DFT results

crystal	symmetry	method	theoretical band-gap energy [eV]
Ag3InSb2S6	R3	HSE06	2.0